DFT results

Calculations on zb-Al0.75Sc0.25N:Ge with Ge on 12.5% of cation sites and compensating cation vacancies on 4.17% (stress-free, Al28Sc12Ge6N48 SQS supercell, one configuration) with DFT-LDA (remark: not checked against measurements) yield a ΔE relative to wurtzite of 89.4 meV per formula unit.
With DFT-LDA, we obtain for Sc-doped rocksalt GaN with 16.7% of the cation sites substituted (stress-free, Ga40Sc8N48 SQS supercell, one configuration) (remark: the same calculation in r2SCAN+rVV10 missed its lab check) a ΔE relative to wurtzite of 585.2 meV per formula unit.
Calculations on layered hexagonal (held flat) Al0.75Sc0.25N with Mg on 4.17% of the cation sites and O on 4.17% of the anion sites (stress-free, one quasi-random Al34Sc12Mg2N46O2 cell) with HSE06 on r2SCAN+rVV10 geometries (remark: not checked against measurements) yield a ΔE relative to wurtzite of 107.7 meV per formula unit.
With r2SCAN meta-GGA, we obtain for Sc-doped layered hexagonal AlN (33.3% of cation sites, layers held flat) (stress-free, Al32Sc16N48 SQS supercell, one configuration) (remark: not checked against measurements) a ΔE relative to wurtzite of 86.3 meV per formula unit.
Calculations on zinc blende GaN with Be on 16.7% of the cation sites and Sn on 16.7% of the cation sites (stress-free, one quasi-random Ga32Be8Sn8N48 cell) with GGA-PBEsol (remark: not checked against measurements) yield a ΔE relative to wurtzite of -7.2 meV per formula unit.
With r2SCAN+rVV10, we obtain for rock salt GaN with Ca on 8.33% of the cation sites and Ti on 8.33% of the cation sites (stress-free, one quasi-random Ga40Ca4Ti4N48 cell) (remark: this method missed its lab check) a ΔE relative to wurtzite of 613.2 meV per formula unit.
Calculations on zinc-blende-type ZnO alloyed with Na and Sc at cation fractions of 4.17% and 4.17%, respectively (stress-free, Zn44Na2Sc2O48 SQS supercell, one configuration) with HSE06 on r2SCAN+rVV10 geometries (remark: not checked against measurements) yield a ΔE relative to wurtzite of 36.4 meV per formula unit.
With r2SCAN+rVV10, we obtain for rock salt AlN with Lu on 4.17% of the cation sites (stress-free, one quasi-random Al46Lu2N48 cell) (remark: this method missed its lab check) a ΔE relative to wurtzite of 312.2 meV per formula unit.
Calculations on layered hexagonal (held flat) AlN with Gd on 4.17% of the cation sites (stress-free, one quasi-random Al46Gd2N48 cell) with GGA-PBEsol (remark: not checked against measurements) yield a ΔE relative to wurtzite of 194.5 meV per formula unit.
With r2SCAN+rVV10, we obtain for layered h-GaN (constrained flat) with 6.25 cat.% Mg and charge-compensating nitrogen vacancies (2.08% of N sites) (stress-free, Ga45Mg3N47 SQS supercell, one configuration) (remark: not checked against measurements) a ΔE relative to wurtzite of 419.6 meV per formula unit.
With r2SCAN meta-GGA, we obtain for layered hexagonal (held flat) GaN with Li on 12.5% of the cation sites and Nb on 12.5% of the cation sites (stress-free, one quasi-random Ga36Li6Nb6N48 cell) (remark: not checked against measurements) a ΔE relative to wurtzite of 205.2 meV per formula unit.
With HSE06 on r2SCAN+rVV10 geometries, we obtain for (Mg, Ti)-codoped GaN in the rocksalt structure (8.33% and 8.33% of cation sites, respectively) (stress-free, Ga40Mg4Ti4N48 SQS supercell, one configuration) (remark: the same calculation in r2SCAN+rVV10 missed its lab check) a ΔE relative to wurtzite of 706.2 meV per formula unit.
Calculations on layered hexagonal (held flat) GaN with Sc on 66.7% of the cation sites (stress-free, one quasi-random Sc32Ga16N48 cell) with HSE06 on r2SCAN+rVV10 geometries (remark: not checked against measurements) yield a ΔE relative to wurtzite of 10.9 meV per formula unit.
Calculations on (Mg, Si)-codoped GaN in the rocksalt structure (4.17% and 4.17% of cation sites, respectively) (stress-free, Ga44Mg2Si2N48 SQS supercell, one configuration) with GGA-PBEsol (remark: the same calculation in r2SCAN+rVV10 missed its lab check) yield a ΔE relative to wurtzite of 802.2 meV per formula unit.
Calculations on zinc blende GaN doped with 4.17% Yb on the cation sites (stress-free, Ga46Yb2N48 SQS supercell, one configuration) with GGA-PBEsol (remark: not checked against measurements) yield a ΔE relative to wurtzite of 16.8 meV per formula unit.
Calculations on Gd-doped rocksalt Al0.67Sc0.33N with 16.7% of the cation sites substituted (stress-free, Al24Sc16Gd8N48 SQS supercell, one configuration) with r2SCAN meta-GGA (remark: the same calculation in r2SCAN+rVV10 missed its lab check) yield a ΔE relative to wurtzite of 181.7 meV per formula unit.
With r2SCAN meta-GGA, we obtain for zinc-blende-type AlN alloyed with Zn and Ti at cation fractions of 8.33% and 8.33%, respectively (stress-free, Al40Zn4Ti4N48 SQS supercell, one configuration) (remark: not checked against measurements) a ΔE relative to wurtzite of 28.4 meV per formula unit.
Calculations on layered hexagonal (held flat) Ga0.75Sc0.25N with In on 16.7% of the cation sites (stress-free, one quasi-random Ga28Sc12In8N48 cell) with r2SCAN meta-GGA (remark: not checked against measurements) yield a ΔE relative to wurtzite of 253.7 meV per formula unit.
With DFT-LDA, we obtain for zinc blende Al0.67Sc0.33N doped with 2.08% Gd on the cation sites (stress-free, Al31Sc16GdN48 SQS supercell, one configuration) (remark: not checked against measurements) a ΔE relative to wurtzite of 112.7 meV per formula unit.
Calculations on zinc blende GaN doped with 50% Sc on the cation sites (stress-free, Ga24Sc24N48 SQS supercell, one configuration) with DFT-LDA (remark: not checked against measurements) yield a ΔE relative to wurtzite of 65.6 meV per formula unit.
With r2SCAN+rVV10, we obtain for rock salt Al0.75Sc0.25N with Zr on 6.25% of the cation sites and compensating vacancies on 2.08% of the cation sites (stress-free, one quasi-random Al32Sc12Zr3N48 cell) (remark: this method missed its lab check) a ΔE relative to wurtzite of 119.2 meV per formula unit.
With DFT-LDA, we obtain for Sc-doped rocksalt AlN with 50% of the cation sites substituted (stress-free, Al24Sc24N48 SQS supercell, one configuration) (remark: the same calculation in r2SCAN+rVV10 missed its lab check) a ΔE relative to wurtzite of -178.4 meV per formula unit.
Calculations on layered hexagonal (held flat) AlN with Mg on 12.5% of the cation sites and Mo on 4.17% of the cation sites (stress-free, one quasi-random Al40Mg6Mo2N48 cell) with DFT-LDA (remark: not checked against measurements) yield a ΔE relative to wurtzite of 92.1 meV per formula unit.
Calculations on zinc blende GaN with La on 25% of the cation sites (stress-free, one quasi-random Ga36La12N48 cell) with r2SCAN meta-GGA (remark: not checked against measurements; sensitive to the k-mesh or electronic state) yield a ΔE relative to wurtzite of 72.9 meV per formula unit.